Computed values

harmonic transition-state theory on optB88-vdW//rev-vdW-DF2 predicts that the reaction cyclo[C(CH2CH)CHCHCHCH]* → cyclo[C(CH2C)CHCHCHCH]* + H* on Ir(100) (remark: the same calculation in rev-vdW-DF2 missed its lab check on barriers) has a log10 of the forward rate constant in s⁻¹ (200 °C) of 6.7, a log10 of the forward rate constant in s⁻¹ (300 °C) of 7.9, a log10 of the forward rate constant in s⁻¹ (400 °C) of 8.7 and a log10 of the backward rate constant in s⁻¹ (300 °C, per site at unit coverages) of 5.9.
harmonic transition-state theory on r²SCAN+rVV10//rev-vdW-DF2 predicts that the reaction CO* → C* + O* on Mo(321) precovered with 9.0 CO per nm² (1.11 nm² cell) (remark: the same calculation in rev-vdW-DF2 missed its lab check on clean surfaces' barriers; the surface itself rearranges; the layer rearranges into a lower form than its reference; the layer has a lower arrangement that the search missed; counts from the reactant's rearranged layer; the search may have missed a lower arrangement of the layer; no saddle was found on the path) has a log10 of the forward rate constant in s⁻¹ (200 °C) of 12.9, a log10 of the forward rate constant in s⁻¹ (300 °C) of 13.0 and a log10 of the forward rate constant in s⁻¹ (400 °C) of 13.1.
harmonic transition-state theory on RPBE//rev-vdW-DF2 predicts that the surface reaction OCCHCO_ads → CHCO_ads + CO_ads over Rh(100) has a log10 of the forward rate constant in s⁻¹ (200 °C) of 13.0, a log10 of the forward rate constant in s⁻¹ (300 °C) of 13.1, a log10 of the forward rate constant in s⁻¹ (400 °C) of 13.1 and a log10 of the backward rate constant in s⁻¹ (300 °C, per site at unit coverages) of 0.9.
harmonic transition-state theory on RPBE//rev-vdW-DF2 predicts that the reaction Ru(tmm)(CO)3* → Ru(CH2C(CH)CH2)(CO)3* + H* on Ru(10-15) precovered with 8.9 CO per nm² (1.69 nm² cell, tmm: trimethylenemethane) (remark: an adsorbed state may be short-lived; may be too fast, as any rise to the separated fragments isn't counted; the reactant is unbound in this method, so this means little) has a log10 of the forward rate constant in s⁻¹ (200 °C) of -0.4, a log10 of the forward rate constant in s⁻¹ (300 °C) of 1.9 and a log10 of the forward rate constant in s⁻¹ (400 °C) of 3.6.